Calculated properties

When gas-phase ligand exchange between Rh(CH2CHCH2)3 and GeH4 to form RhH(CH2CHCH2)2 and GeH3CH2CHCH2 is calculated with ωB97X-D3(BJ), the Rh-H distance (new bond in the first product) is 1.52 Å, the Rh-H Mayer bond order (new bond in the first product) is 0.86, the Hirshfeld charge on the Rh in the first product is 0.29 e, the Ge-C distance (new bond in the second product) is 1.96 Å, the Ge-C Mayer bond order (new bond in the second product) is 0.98 and the Hirshfeld charge on the Ge in the second product is 0.28 e. When the formation of Rh(CO)4 and NH3 from RhH(CO)4 and NH2 via gas-phase abstraction is calculated with ωB97X-D3(BJ), the Rh-H distance (reacting bond in the first reactant) is 1.58 Å, the Rh-H Mayer bond order (reacting bond in the first reactant) is 0.78 and the Hirshfeld charge on the Rh in the first reactant is 0.16 e.